{"formula": "oxygen interstitial in the subsurface region of Pd(111)", "case": "1.7 O/nm², most stable site at a depth of 2.15–4.3 Å", "xc": "rev-vdW-DF2", "remark": "this method missed its lab check on pure metals", "absorption energy (μ_O = E(H2O) − E(H2), gas-phase references, exothermic negative) [eV]": 2.99, "energy difference ΔE with respect to O at the surface adsorption site [eV]": 2.08}
{"formula": "subsurface interstitial Si under the Al/Sc-terminated Al3Sc(111) surface", "case": "1.1 Si atoms/nm², most stable site up to 2.15 Å deep", "xc": "RPBE on rescaled rev-vdW-DF2 geometries", "remark": "the same calculation in rev-vdW-DF2 missed its lab check on pure metals; metastable, as a structure with a displaced host atom lies lower", "absorption energy (Si taken from solid Si, negative if exothermic) [eV]": 0.58, "energy difference ΔE with respect to Si at the surface adsorption site [eV]": 0.94}